DFT results

Formula & Symmetry & Functional & Result \\
\hline
Mg3Mn3O4(BO3)2 & P1 & HSE06 & magnitude of the largest Mn magnetic moment within atomic spheres 4.09 Bohr magnetons \\
MgCoO$_2$H$_2$Cl$_2$ & P3m1, #156 & HSE06 & magnitude of the largest Co magnetic moment within atomic spheres 2.62 Bohr magnetons \\